Computed values

Mn5SiB2 (I4/mcm); r2SCAN (remark: metallic, and in good metals electrons carry most of the heat); Pugh ratio (K/G) 1.22; longitudinal elastic wave velocity (vl) 7.19 km s⁻¹; transverse acoustic velocity 4.50 km s⁻¹; average speed of sound 4.96 km s⁻¹; characteristic Debye temperature Θ 682 K; κ_min 1.9 W/(m·K)
Sr4GaP4 (P42/nmc); r2SCAN+rVV10; absorption cross section per particle volume (C_abs/V) for a small sphere immersed in water, 400 to 700 nm 7.1 μm²/μm³; absorption cross section per particle volume (C_abs/V) for a small sphere immersed in water, 700 to 1350 nm 7.1 μm²/μm³
Mg2Hf3Zn2 (Cmmm); r2SCAN; λ_dip (reflectance) 550 nm; reflectance at the dip 64 %
La2NiAu3Ge4 (P-4m2); r2SCAN; bare conduction-electron plasma energy Ep 4.26 eV; minimum principal-axis bare plasma energy ħω_p,min 3.46 eV; lowest volume plasmon energy Ep 13.29 eV; plasmonic FOM (−Re ε/Im ε) at 633 nm 0.06; solar absorptance of an opaque sample 42 %; light transmittance τv of a 10 nm layer 27 %
Ta4W3Al (Pmmm); r2SCAN; Ta 5d PDOS per atom integrated over occupied states 4.0; occupied Ta 5d band centre relative to EF -2.29 eV; W 5d PDOS per atom integrated over occupied states 5.0; occupied W 5d band centre relative to EF -2.11 eV; Al 3p PDOS per atom integrated over occupied states 2.4; occupied Al 3p band centre relative to EF -3.18 eV
La5Au2Si2 (Cmce); r2SCAN; Si 3p PDOS per atom integrated over occupied states 2.9; occupied Si 3p band centre relative to EF -1.98 eV
Tl4BiBr7 (C2/m); r2SCAN+rVV10; avg. Bader charge (Tl) 0.68 e; avg. Bader charge (Bi) 1.51 e; avg. Bader charge (Br) -0.61 e
Ta4Co3 (P6/mmm); r2SCAN; worst-axis ρ0λ 14.8 ×10⁻¹⁶ Ω m²
Ti5Ru4Cu (P4/mmm); r2SCAN; bare conduction-electron plasma energy Ep 3.62 eV; minimum principal-axis bare plasma energy ħω_p,min 2.96 eV; lowest volume plasmon energy Ep 11.57 eV; solar absorptance of an opaque sample 44 %; light transmittance τv of a 10 nm layer 14 %; spectral width of the indefinite-permittivity range 0.00 eV
BaAgAs (P-6m2); r2SCAN+rVV10; incompressibility 53 GPa
Ta3Mo8 (C2/m); r2SCAN; reflectance at a wavelength of 450 nm 58 %; reflectance at a wavelength of 550 nm 57 %; reflectance at a wavelength of 633 nm 60 %; reflectance at a wavelength of 650 nm 61 %
Ba2Mg4GeSi3 (P-4m2); r2SCAN; ε2^inter(0.5 eV) 22; ε2^inter(0.75 eV) 9.6; ε2^inter(1 eV) 6.4; ε2^inter(1.25 eV) 5.4; ε2^inter(1.5 eV) 5.9; ε2^inter(2 eV) 9.9
BaIrF6 (R-3m); r2SCAN; net spin moment 0.12 μB per atom
YScAs (P4/nmm); r2SCAN; magnetic moment at the Y site -0.06 μ_B; magnetic moment at the Sc site 0.25 μ_B
RbC6HO4Cl2·2H2O (P21/c); r2SCAN+rVV10; avg. Bader charge (Rb) 0.90 e; avg. Bader charge (H) 0.64 e; avg. Bader charge (C) 0.62 e; avg. Bader charge (O) -1.22 e; avg. Bader charge (Cl) -0.24 e
DyNiIn (P-62m); r2SCAN; ΔHf -0.56 eV per atom